S vacancy near the a-Al2O3/monolayer-MoS2 interface, depth 1.5 Å in the MoS2 monolayer from interface 2, 3 Mo neighbours by HSE06+D3(BJ) (remark: one site in one model; this method missed its lab check) → isotropic 95Mo hyperfine parameter at the most spin-polarized atom in charge state +1 -24.8 MHz